Within r2SCAN+rVV10, PaBr2Cl2 (Cmmm) is found to have a DOS effective mass md* of the conduction band of 31 m₀, a NC (300 K) of 4.2e+21 per cm³, an energy separation to the next conduction band of the same spin of 0.02 eV, an effective hole mass of 8.4 m₀, a hole DOS effective mass of 14 m₀ and an effective DOS Nv (T = 300 K) of 1.3e+21 per cm³. Within DFT (r2SCAN), Cs2Sr(N3)4 (Cmcm) is found to have a DOS effective mass md* of the conduction band of 4.0 m₀, a NC (300 K) of 2e+20 per cm³, an energy offset of the second conduction band from the first of 0.11 eV, an effective hole mass of 17 m₀, a hole DOS effective mass of 11 m₀ and an effective DOS Nv (T = 300 K) of 8.6e+20 per cm³. Within r2SCAN+U, NiMn2SnO6 (P1) is found to have a DOS effective mass md* of the conduction band of 1.2 m₀, a NC (300 K) of 3.4e+19 per cm³, an energy separation to the next conduction band of the same spin of 1.13 eV, an energy offset to the CBM of the other spin channel of 1.84 eV, an effective hole mass of 2.0 m₀ and a hole DOS effective mass of 2.8 m₀. SmScGe2O7 (C2) was studied in DFT (r2SCAN), where its DOS effective mass md* of the conduction band equals 0.48 m₀, its NC (300 K) equals 8.4e+18 per cm³, its energy offset of the second conduction band from the first equals 0.94 eV, its effective hole mass equals 2.4 m₀, its hole DOS effective mass equals 3.7 m₀ and its effective DOS Nv (T = 300 K) equals 1.8e+20 per cm³. Ba6Ni5O15 (R32) was studied in r2SCAN+U, where its DOS effective mass md* of the conduction band equals 6.4 m₀, its NC (300 K) equals 4e+20 per cm³, its energy separation to the next conduction band of the same spin equals 0.00 eV, its energy offset to the CBM of the other spin channel equals 0.00 eV, its effective hole mass equals 21 m₀ and its hole DOS effective mass equals 16 m₀. Within DFT (r2SCAN), SrHgF5 (C2/c) is found to have a DOS effective mass md* of the conduction band of 11 m₀, a NC (300 K) of 8.7e+20 per cm³, an energy separation to the next conduction band of the same spin of 0.00 eV, an effective hole mass of 3.3 m₀, a hole DOS effective mass of 7.3 m₀ and an effective DOS Nv (T = 300 K) of 4.9e+20 per cm³. TlAgReCl6 (P-31c) was studied in r2SCAN+rVV10, where its DOS effective mass md* of the conduction band equals 5.8 m₀, its NC (300 K) equals 3.5e+20 per cm³, its energy separation to the next conduction band of the same spin equals 0.00 eV, its effective hole mass equals 3.4 m₀, its hole DOS effective mass equals 3.9 m₀ and its effective DOS Nv (T = 300 K) equals 1.9e+20 per cm³. Within r2SCAN+rVV10, C5H8Cl3MnNO (P21/c) is found to have a DOS effective mass md* of the conduction band of 13 m₀, a NC (300 K) of 1.2e+21 per cm³, an energy separation to the next conduction band of the same spin of 0.00 eV, an effective hole mass of 6.1 m₀, a hole DOS effective mass of 9.0 m₀ and an effective DOS Nv (T = 300 K) of 6.8e+20 per cm³. K2CdSnBr6 (R3) was studied in r2SCAN+rVV10, where its DOS effective mass md* of the conduction band equals 0.86 m₀, its NC (300 K) equals 2e+19 per cm³, its energy offset of the second conduction band from the first equals 1.75 eV, its effective hole mass equals 0.96 m₀, its hole DOS effective mass equals 2.8 m₀ and its effective DOS Nv (T = 300 K) equals 1.2e+20 per cm³. Within DFT (r2SCAN), CsKCN2 (Cm) is found to have a DOS effective mass md* of the conduction band of 0.62 m₀, a NC (300 K) of 1.2e+19 per cm³, an energy offset of the second conduction band from the first of 0.80 eV, an effective hole mass of 2.4 m₀, a hole DOS effective mass of 6.3 m₀ and an effective DOS Nv (T = 300 K) of 3.9e+20 per cm³. Sr2ThZrN4 (P2/m) was studied in DFT (r2SCAN), where its DOS effective mass md* of the conduction band equals 0.47 m₀, its NC (300 K) equals 8e+18 per cm³, its energy offset of the second conduction band from the first equals 0.21 eV, its effective hole mass equals 0.44 m₀, its hole DOS effective mass equals 0.48 m₀ and its effective DOS Nv (T = 300 K) equals 8.3e+18 per cm³. La2Th2S7 (Imm2) was studied in DFT (r2SCAN), where its DOS effective mass md* of the conduction band equals 0.61 m₀, its NC (300 K) equals 1.2e+19 per cm³, its energy offset of the second conduction band from the first equals 1.01 eV, its effective hole mass equals 0.65 m₀, its hole DOS effective mass equals 0.85 m₀ and its effective DOS Nv (T = 300 K) equals 2e+19 per cm³. Ba4P2O (I4mm) was studied in r2SCAN+rVV10, where its DOS effective mass md* of the conduction band equals 0.35 m₀, its NC (300 K) equals 5.2e+18 per cm³, its energy offset of the second conduction band from the first equals 0.52 eV, its effective hole mass equals 0.48 m₀, its hole DOS effective mass equals 0.98 m₀ and its effective DOS Nv (T = 300 K) equals 2.4e+19 per cm³. Within r2SCAN+rVV10, HgCdBr4 (P-4m2) is found to have a DOS effective mass md* of the conduction band of 0.32 m₀, a NC (300 K) of 4.5e+18 per cm³, an energy offset of the second conduction band from the first of 1.68 eV, an effective hole mass of 1.7 m₀, a hole DOS effective mass of 2.7 m₀ and an effective DOS Nv (T = 300 K) of 1.1e+20 per cm³. PbTe (P63/mmc) was studied in r2SCAN+rVV10, where its DOS effective mass md* of the conduction band equals 0.34 m₀, its NC (300 K) equals 5e+18 per cm³, its energy offset of the second conduction band from the first equals 0.88 eV, its effective hole mass equals 0.36 m₀, its hole DOS effective mass equals 3.6 m₀ and its effective DOS Nv (T = 300 K) equals 1.7e+20 per cm³. In the lab, PbTe (Fm-3m) shows a hole mass of 0.2 m_e (overall value). NaPO3NH3 (sodium hydrogen phosphoramidate) (P6_3) was studied in DFT (r2SCAN), where its DOS effective mass md* of the conduction band equals 0.51 m₀, its NC (300 K) equals 9.1e+18 per cm³, its energy offset of the second conduction band from the first equals 2.73 eV, its effective hole mass equals 16 m₀, its hole DOS effective mass equals 13 m₀ and its effective DOS Nv (T = 300 K) equals 1.2e+21 per cm³. Ra2UO4 (Pbam) was studied in r2SCAN+U, where its DOS effective mass md* of the conduction band equals 0.53 m₀, its NC (300 K) equals 9.8e+18 per cm³, its energy separation to the next conduction band of the same spin equals 0.36 eV, its effective hole mass equals 7.4 m₀, its hole DOS effective mass equals 9.0 m₀ and its effective DOS Nv (T = 300 K) equals 6.8e+20 per cm³. Within r2SCAN+U, Nb3W(PO4)6 (R3) is found to have a DOS effective mass md* of the conduction band of 6.1 m₀, a NC (300 K) of 3.8e+20 per cm³, an energy separation to the next conduction band of the same spin of 0.00 eV, an energy offset to the CBM of the other spin channel of 0.04 eV, an effective hole mass of 42 m₀ and a hole DOS effective mass of 14 m₀. Na3Ag(CO3)2 (C2/m) was studied in DFT (r2SCAN), where its DOS effective mass md* of the conduction band equals 0.73 m₀, its NC (300 K) equals 1.6e+19 per cm³, its energy offset of the second conduction band from the first equals 2.08 eV, its effective hole mass equals 1.7 m₀, its hole DOS effective mass equals 6.3 m₀ and its effective DOS Nv (T = 300 K) equals 4e+20 per cm³. BiTi2TaO8 (C2/m) was studied in DFT (r2SCAN), where its DOS effective mass md* of the conduction band equals 3.6 m₀, its NC (300 K) equals 1.7e+20 per cm³, its energy offset of the second conduction band from the first equals 0.07 eV, its effective hole mass equals 0.71 m₀, its hole DOS effective mass equals 1.6 m₀ and its effective DOS Nv (T = 300 K) equals 5e+19 per cm³. Cs3ReF8 (P6_3mc) was studied in DFT (r2SCAN), where its DOS effective mass md* of the conduction band equals 28 m₀, its NC (300 K) equals 3.7e+21 per cm³, its energy separation to the next conduction band of the same spin equals 0.00 eV, its energy offset to the CBM of the other spin channel equals 0.33 eV, its hole DOS effective mass equals 19 m₀ and its effective DOS Nv (T = 300 K) equals 2.1e+21 per cm³. Within r2SCAN+rVV10, C7H9Cl2GaN (C2/m) is found to have a DOS effective mass md* of the conduction band of 10 m₀, a NC (300 K) of 8e+20 per cm³, an energy offset of the second conduction band from the first of 0.00 eV, an effective hole mass of 4.3 m₀, a hole DOS effective mass of 6.7 m₀ and an effective DOS Nv (T = 300 K) of 4.4e+20 per cm³. Within DFT (r2SCAN), GaRhS3 (Pnma) is found to have a DOS effective mass md* of the conduction band of 3.6 m₀, a NC (300 K) of 1.7e+20 per cm³, an energy offset of the second conduction band from the first of 0.00 eV, an effective hole mass of 1.4 m₀, a hole DOS effective mass of 1.9 m₀ and an effective DOS Nv (T = 300 K) of 6.4e+19 per cm³. Within DFT (r2SCAN), Ca3SiO5 (C3S) (Cm) is found to have a DOS effective mass md* of the conduction band of 0.51 m₀, a NC (300 K) of 9.3e+18 per cm³, an energy offset of the second conduction band from the first of 1.15 eV, an effective hole mass of 4.5 m₀, a hole DOS effective mass of 5.2 m₀ and an effective DOS Nv (T = 300 K) of 2.9e+20 per cm³.